{"formula": "CdSn3Te4", "sg": "P4/mmm, tetragonal", "case": "(110)-oriented surface, thickness t = 6.2 Å", "xc": "TASK", "electron affinity χ [eV]": 3.66}
{"formula": "Cd4ZnS3Se2", "sg": "Cm", "case": "(010) surface, 8.2 Å film", "xc": "PBEsol", "electron affinity χ [eV]": 4.24}
{"formula": "Sr2AsI", "case": "slab model of the (11-20) surface, thickness ≈ 9 Å, indices referred to the ordered cell, P substituted for the outermost As", "xc": "r2SCAN", "electron affinity χ [eV]": 1.85}
{"formula": "zirconium tungstate (ZrW2O8)", "case": "sulfur on the oxygen site (1-fold site) in a sheet, 1 out of 24", "xc": "HSE06", "remark": "doubtful", "electron affinity χ [eV]": 4.95}
{"formula": "hafnium molybdate (HfMo2O8)", "case": "nanosheet", "xc": "PBEsol", "electron affinity χ [eV]": 5.40}
{"formula": "Mg2CdZnSe4", "sg": "Cm", "case": "(010) surface, 8.3 Å film", "xc": "HISS", "electron affinity χ [eV]": 3.43}
{"formula": "ordered Mg0.5Zn0.5Te", "sg": "I-42d, tetragonal", "case": "(110)-oriented surface, thickness t = 6.7 Å", "xc": "HSE06", "electron affinity χ [eV]": 3.25}
{"formula": "ZrSnS4", "case": "neutral sulfur-on-tin antisite in a sheet, 36 atoms/cell", "xc": "r2SCAN+D3(BJ)-ATM", "remark": "doubtful", "electron affinity χ [eV]": 5.41}